Calculated properties

formula & system & method & remark & result \\
\hline
amorphous HfAl2O5 & Ir on Al's site, mean over sites & DFT-HSE06 & this method failed its lab check; a learned potential made the glass & E(+2/+1) - E$_{VBM}$ 1.33 eV; E$_{CBM}$ - E(+2/+1) 4.40 eV; E(+1/0) - E$_{VBM}$ 2.17 eV; E$_{CBM}$ - E(+1/0) 3.56 eV; E(0/-1) - E$_{VBM}$ 3.44 eV; E$_{CBM}$ - E(0/-1) 2.29 eV \\
S-As glass (43 at.% As, balance S) & - & r²SCAN+rVV10 & a learned potential made the glass & average Born effective charge of As 1.71 e; average Born effective charge of S -1.28 e \\
hafnium titanium magnesium oxide glass (Hf$_{0.57}$Ti$_{0.23}$Mg$_{0.2}$O$_{1.8}$) & - & r²SCAN+rVV10 & a learned potential made the glass & amorphous limit of thermal conductivity (Cahill–Pohl) at 300 K 0.98 W/m-K; high-temperature k$_{min}$ from the Cahill model 1.1 W/m-K; longitudinal wave velocity 5.08 km/s; transverse sound speed c$_T$ 2.66 km/s \\
lanthanum niobium tantalum oxide glass (La$_{0.5}$Nb$_{0.37}$Ta$_{0.13}$O$_2$) & - & r²SCAN+rVV10 & a learned potential made the glass & vibrational specific heat (harmonic, T = 100 K) 0.172 kJ/(kg K); vibrational specific heat (harmonic, T = 150 K) 0.245 kJ/(kg K); vibrational specific heat (harmonic, T = 200 K) 0.299 kJ/(kg K); vibrational specific heat (harmonic, T = 250 K) 0.338 kJ/(kg K); vibrational specific heat (harmonic, T = 300 K) 0.367 kJ/(kg K); vibrational specific heat (harmonic, T = 400 K) 0.403 kJ/(kg K) \\